Simulation summary

Task: estimate the BEEF-vdW result for the Ag8Ge (100) surface (I4/mmm) (17.2 Å thick film).
Answer: density of states within about 0.2 eV of the Fermi energy 0.299 states/eV per atom

Q: What does HISS give for a neutral Au vacancy in AuPt3Sr2Si4 (P-4m2) (40-atom host supercell)?
A: The density of states within about 0.4 eV of the Fermi energy is 0.344 states/eV per atom.

Task: estimate the r2SCAN result for a (100)-cut slab of SrS3 (strontium trisulfide) (thickness ≈ 13 Å, Te substituted for the outermost S).
Answer: valence band maximum below the vacuum level 5.29 eV

Q: What does r2SCAN give for a Pd-for-In substitution in corundum-type indium sulfide (x_Pd = 6.25%)?
A: The a-axis length is 6.577 angstrom, the unit cell dimension c is 17.64 angstrom, the average distance from the impurity site to the 6 nearest atoms is 2.499 angstrom and the per-atom volume change ΔV/V0 is -1.280 %.

Q: What does WC give for Ta4ReMo2Ir (Pmmm) (remark: doubtful: it includes the strain energy of another functional's geometry)?
A: The E_mix (ref. Ta4Mo3Ir and Ta4Re3Ir, both Pmmm) is -35.81 meV atom⁻¹.

Task: estimate the r2SCAN result for B5PAs2Sb2 (Imm2).
Answer: average volume per atom 14.9 Å^3/atom

Task: estimate the r2SCAN result for a neutral Zn-on-Sn antisite in Cu2ZnSnO4 (C2/m) (32-atom cell) (remark: doubtful).
Answer: total spin moment per cell 2 μB and maximum site-projected spin moment 0.229 μB

Q: What does mBEEF give for a neutral Al vacancy (site 2 of 4) in Al5GaSc2N8 (Cm) (64-atom host supercell, chemical potentials taken from the elemental phases) (remark: doubtful: it includes the strain energy of another functional's geometry)?
A: The defect formation enthalpy ΔHf is 9.38 eV.

Task: estimate the SG4 result for Zn2Cu9Au3Ba6As10 (P2) (distant pair).
Answer: density of states within about 0.4 eV of the Fermi energy 0.319 states/eV per atom

Task: estimate the r²SCAN+rVV10 result for a neutral Cd vacancy in CdMgS2 (P-4m2) (32-atom host supercell, chemical potentials taken from the elemental phases) (remark: doubtful: it includes the strain energy of another functional's geometry).
Answer: defect formation enthalpy ΔHf 4.90 eV

Task: estimate the r2SCAN result for BiSr2CsO5 (Immm).
Answer: photon energy at which the absorption coefficient reaches 10 μm⁻¹ 2.816 eV, reflectance at 589 nm 13.97 %, refractive index at 589 nm 2.193, k (589 nm) 0.021, refractive index at 193 nm 2.141 and k (193 nm) 0.461

Task: estimate the MACE-MPA-0 (machine-learned potential) result for the NbZr2HfN4 (11-20) surface (R3m) (7.9 Å thick film).
Answer: surface energy 2.23 J m-2